DFT results

compound	space group	theory	B_0 [GPa]	measured
ordered Sn₀.₃Ge₀.₇	R3m	PET-OMAD-S (machine-learned potential)	52	-
Lu₃Pd₆AgAu₂	C2/m	DFT-PBEsol	152	-
TiTa₂Ir	P4₂/mmc	DFT-PBEsol	237	-
MoV₂C₂	R-3m	DFT-PBEsol	257	-
TiMoRh₃Co₃	P-4m2	DFT-PBEsol	269	-
MgNiSi	P4/nmm	DFT-PBEsol	98	-
ScZr₃N₄	Cmmm	PET-OMat-S (machine-learned potential)	225	-
BaLuPd2Ga2	P-3m1	PET-MAD-S 1.6 (machine-learned potential)	66	-
AuCuGa₂Se₄	I-42m	DFT-PBEsol	68	-
La2Ag3Si	Pmm2	DFT-PBEsol	69	-
NbIrAl₂	P4/mmm	DFT (LDA)	196	-
Hf₂ZrNbN₄	Pmmm	DFT-PBEsol	290	-
InGaAl₄As₆	P3m1	DFT-PBEsol	68	-
Al₇P₅Sb₂	R3m	PET-MAD-S 1.6 (machine-learned potential)	69	-
BaMgBiF	P4/nmm	DFT-PBEsol	40	-
Mg₃SnTe₄	P4/mmm	PET-OMat-S (machine-learned potential)	44	-
LaMgNi₂Ga₂	P-3m1	HSEsol	91	-
Zn₂Cd₂STe₃	C2	PET-MAD-S 1.6 (machine-learned potential)	47	-
Ni₃InSn₂	P6/mmm	DFT-PBEsol	128	-
NaBaAs	P-6m2	DFT-PBEsol	31	-
ordered Mg₀.₂₅Cd₀.₇₅	Pm-3m	PET-OMAD-S (machine-learned potential)	53	Mg0.25Cd0.75 (P63/mmc): bulk modulus 40.1 GPa (Voigt average from measured stiffnesses)
B₂AsBi	P-4m2	DFT (r2SCAN)	106	-
HgMn₃STe₃	C2	DFT (r2SCAN)	42	-
Ti4InC2As	P-6m2	PET-OMAD-S (machine-learned potential)	143	-
TaNb₂Mo₂Rh	I4mm	DFT-PBEsol	238	-
Na3SbS2Se2	Fmm2	DFT-PBEsol	21	-
BeHg2TeSe2	Cmc21	MACE-MPA-0+D3(BJ) (machine-learned potential)	56	-
Ti2InAl	I-4m2	MACE-MPA-0 (machine-learned potential)	105	-
LaPt2Ag3	P6/mmm	DFT-PBEsol	132	-
Cu2SiS3	Imm2	PET-OMat-S (machine-learned potential)	79	-
Pd₉AgAu₂	P-3m1	PET-OMat-S (machine-learned potential)	157	-
KBe4As3	P4/mmm	MACE-MPA-0+D3(BJ) (machine-learned potential)	66	-